PBEsol+DMFT predicts that NaFe2BiO6 (space group R3) has a maximum long-time d-shell magnetic moment in the paramagnetic phase of 4.360 μB and a max. instantaneous d moment of 4.432 μB.

PBEsol+DMFT predicts that Mo substituting for V in Ti2VCN2 (space group I4/mmm) (1 in 5) has a maximum long-time d-shell magnetic moment in the paramagnetic phase of 0.323 μB and a max. instantaneous d moment of 1.793 μB.

PBEsol+DMFT gives Ti8Ag4Al19Fe (space group I4/mmm) a maximum long-time d-shell magnetic moment in the paramagnetic phase of 1.910 μB and a max. instantaneous d moment of 2.334 μB.

PBEsol+DMFT predicts that a neutral cobalt interstitial in CoPtF6 (space group P-31c) (48 atoms/cell) has a maximum long-time d-shell magnetic moment in the paramagnetic phase of 2.911 μB and a max. instantaneous d moment of 2.929 μB.

PBEsol+DMFT predicts that Mo3MnAl2C2 (space group P3m1) has a maximum long-time d-shell magnetic moment in the paramagnetic phase of 1.402 μB and a max. instantaneous d moment of 2.293 μB.

PBEsol+DMFT gives the (100) surface of CaMnRhP2 (space group I-4m2) (5.9 Å film) a maximum long-time d-shell magnetic moment in the paramagnetic phase of 2.811 μB and a max. instantaneous d moment of 3.100 μB.

PBEsol+DMFT predicts that Hf4TiZn5 (space group P4/mmm) has a maximum long-time d-shell magnetic moment in the paramagnetic phase of 0.192 μB, a max. instantaneous d moment of 1.739 μB and a quasiparticle mass enhancement factor m*/m_b of 1.085.

PBEsol+DMFT gives HfZr4MoN6 (space group P3m1) a maximum long-time d-shell magnetic moment in the paramagnetic phase of 0.239 μB and a max. instantaneous d moment of 1.699 μB.